Computed values

compound  space group  method  longitudinal wave velocity of the polycrystalline aggregate [km s⁻¹]  shear sound speed (polycrystalline) [km s⁻¹]  elastic-constant Debye temperature TD [K]
monoclinic Hg1 I4 In1 Sn1 Tl1  No. 8  PBEsol  2.063  1.075  108.4
AgInSn  Pmc21  PBEsol  3.317  1.524  180.8